{"formula": "slab of Ge(110) whose top-layer atoms are each capped with one H", "case": "etch step Cl2(g) → Cl (on a further Ge) + Cl (on the site's own Ge and its neighbour Ge), with the surface's Ge-Ge and Ge-Ge (the named bond) parted (the first reaction of Cl2 near the Ge-Ge chain bond of (*Ge)(*GeH)2GeCl), simulation box with 1.36 nm² in-plane area", "xc": "HSE06-D3(BJ)//r²SCAN+rVV10", "remark": "r2SCAN+rVV10 missed its lab check on barriers; another bond may react more easily", "E(TS) − E(adsorbed reactants) [eV]": 0.84, "barrier height relative to the separated reactants [eV]": 0.58, "activation energy of the reverse reaction [eV]": 1.24, "largest energy rise from any state to a later one on the reaction profile (overall barrier) [eV]": 0.84}
{"formula": "amorphous SiO2 surface with 4.1 OH nm⁻²", "case": "etch step (*O)2SiF(OH) + HF(g) + H2O(g) → (*O)SiF2(OH) + *OH + H2O(g) (HF breaking the Si-O back bond, with H2O as the proton's relay), Si site with initial d(Si–F) = 1.59 Å and d(Si–O) = 1.59, 1.61, 1.63 Å, 1.45 nm² supercell", "xc": "ωB97M-V//r²SCAN+rVV10 with a CCSD(T) cluster correction", "remark": "r2SCAN+rVV10 missed its lab check on barriers; one patch of a glass that a learned potential made; one site of one small amorphous model; the reference surface relaxed to a lower form; the surface is metastable, as it has a lower form", "forward activation barrier starting from the adsorbed reactant [eV]": 0.42}
{"formula": "pristine monoclinic HfO2(-111)", "case": "ligand transfer O* + Hacnac → O-H* + acnac* (acnac = 4-iminopent-2-en-2-olate), which hands acnac to a top Hf atom (originally bonded to 6 O), periodic surface cell, 1.31 nm² in area", "xc": "rev-vdW-DF2//r²SCAN+rVV10", "remark": "not checked against measurements; the barrier may be largely the molecule's release from another site", "forward activation barrier starting from the adsorbed reactant [eV]": 0.41, "TS energy relative to separated reactants [eV]": -1.47, "Ea,rev [eV]": 0.38}
{"formula": "amorphous Al2O3 with 7.2 F per nm²", "case": "ligand transfer F* + Zn(CH3)2 → CH3* + ZnF(CH3), which hands CH3 to a top Al atom (originally bonded to 2 O and 2 F), 1.11 nm² cell", "xc": "r²SCAN+rVV10", "remark": "this method missed its lab check on barriers; one patch of a glass that a learned potential made; the surface is metastable, as it has a lower form", "forward activation barrier starting from the adsorbed reactant [eV]": 0.45, "TS energy relative to separated reactants [eV]": -0.18, "activation energy of the reverse reaction, measured from the adsorbed products [eV]": 0.87}
{"formula": "Si(100)(2×1)-Cl, one Cl atop each dimer atom", "case": "etch step (*Si)SiCl3 + Br(g) → *Si• + SiBrCl3(g) (Br• breaking the last Si-Si back bond; once the site has reacted with 2 Cl2), periodic surface cell, 1.18 nm² in area", "xc": "HSE06-D3(BJ)//r²SCAN+rVV10", "remark": "this method missed its lab check on barriers; a lower path may exist; includes the strain of a crowded layer; semilocal DFT tends to lower or remove radicals' barriers", "forward activation barrier starting from the adsorbed reactant [eV]": 0.74}
{"formula": "amorphous Si3N4 with 4.3 NH2 and 4.3 NH per nm²", "case": "etch step (*N)Si(OH)3 + H2O(g) → *NH + Si(OH)4(g) (H2O breaking the last Si-N back bond; once the site has reacted with 2 H2O), at the Si that starts bonded to O at 1.62, O at 1.64, O at 1.64 and N at 1.75 Å, whose 1.75 Å bond breaks, 1.16 nm² cell", "xc": "RPBE//r²SCAN+rVV10", "remark": "r2SCAN+rVV10 missed its lab check on barriers; its edge-sharing tetrahedra may be unusually reactive; one patch of a glass that a learned potential made; one site of one small amorphous model; the surface is metastable, as it has a lower form", "E(TS) − E(adsorbed reactants) [eV]": 1.81}
{"formula": "amorphous form of GaF3", "case": "ligand transfer F* + SiCl4 → Cl* + SiFCl3, which hands Cl to a top Ga atom (originally bonded to 5 F), periodic surface cell, 1.39 nm² in area", "xc": "r²SCAN+rVV10", "remark": "this method missed its lab check on barriers; one site of one small amorphous model", "forward activation barrier starting from the adsorbed reactant [eV]": 0.38, "TS energy relative to separated reactants [eV]": -0.14, "activation energy of the reverse reaction, measured from the adsorbed products [eV]": 1.20, "overall barrier height with desorption, max(Ej − Ei) for state j after state i [eV]": 0.44}